| formula | space group | functional | remark | result |
|---|---|---|---|---|
| tetragonal AgCuHgSnS4 | No. 82 | DFT-r2SCAN | without LO-TO splitting | highest phonon wavenumber at q = 0 (without LO–TO splitting) 334 cm^-1 |
| tetragonal TiCoAl2 | No. 123 | PBEsol+DMFT | - | computed VBM–CBM gap 0.00 eV |
| orthorhombic ZrPtPdIn | No. 44 | DFT-HSE06 | - | V/N 17.8 A^3/atom |
| orthorhombic YMoN3 | No. 63 | SevenNet-l3i5 (machine-learned potential) | - | V/N 13.7 A^3/atom |
| monoclinic MgInAlSe2S2 | No. 5 | DFT-r2SCAN | - | average nearest-neighbor distance around Se (CN = 3) 2.521 Å; average nearest-neighbor distance around S (CN = 3) 2.403 Å |
| HfTi3N4 | Pmmm | DFT-PBEsol | - | formation enthalpy -1.94 eV atom⁻¹ |
| LaZnAs | P63/mmc | DFT-r2SCAN | - | V/N 22.5 A^3/atom |
| orthorhombic LaYMn2Co2P4 | No. 21 | DFT-PBEsol | - | density of states within about 0.2 eV of the Fermi energy 0.457 states/eV per atom; arithmetic mean of the Voigt and Reuss shear moduli 95.88 GPa; modulus of elasticity (Hill average) 233.6 GPa; isotropic Poisson ratio (VRH) 0.218; longitudinal sound speed in the polycrystalline material 6.313 km s⁻¹; S-wave velocity of the polycrystalline material 3.790 km s⁻¹ |